RbZn(HSeO3)2Cl in P2/c, interstitial Cl; r²SCAN with HSE06 band edges; zero-phonon line for electron capture in charge state 0: 4.08 eV; relaxation energy for electron capture in charge state 0: 1.66 eV; average phonon energy ⟨ħω⟩ for electron trapping at a defect of charge 0: 49 meV; lower-bound estimate of the Huang–Rhys parameter S for electron trapping in charge state 0: 34.1; classical barrier for electron capture by multiphonon emission at a center of charge 0: 0.88 eV; emission peak energy for radiative electron capture in charge state 0: 2.42 eV
orthorhombic vanadium pentoxide in Pmmn, point defect H<sub>i</sub>; r²SCAN+rVV10 with HSE06 band edges; zero-phonon line (ZPL) for hole capture at q = 0: 2.46 eV; reorganisation energy λ for hole capture by a centre of charge 0: 0.29 eV; avg. phonon energy (h⁺ capture at q = 0): 107 meV; lower bound on the Huang–Rhys factor S for hole capture in charge state 0: 2.7; classical hole capture barrier (q = 0): 4.07 eV; emission peak energy for radiative hole capture in charge state 0: 2.17 eV
ZnInPS in R3m, P vacancy; r²SCAN with HSE06 band edges (remark: further charges may be stable); zero-phonon line (ZPL) for hole capture at q = 0: 0.88 eV; reorganisation energy λ for hole capture by a centre of charge 0: 0.27 eV; avg. phonon energy (h⁺ capture at q = 0): 24 meV; lower bound on the Huang–Rhys factor S for hole capture in charge state 0: 11.1; classical hole capture barrier (q = 0): 0.35 eV; emission peak energy for radiative hole capture in charge state 0: 0.61 eV
Y<sub>2</sub>Hf<sub>2</sub>O<sub>5</sub>Se<sub>2</sub> in I4/mmm, point defect V<sub>O</sub>, on the 8g position, fractional coordinates 0, 0.5, 0.1; r²SCAN with HSE06 band edges (remark: further charges may be stable); zero-phonon line for electron capture in charge state +1: 1.72 eV; relaxation energy for electron capture in charge state +1: 0.69 eV; average phonon energy ⟨ħω⟩ for electron trapping at a defect of charge +1: 45 meV; lower-bound estimate of the Huang–Rhys parameter S for electron trapping in charge state +1: 15.4; classical barrier for electron capture by multiphonon emission at a center of charge +1: 0.38 eV; emission peak energy for radiative electron capture in charge state +1: 1.02 eV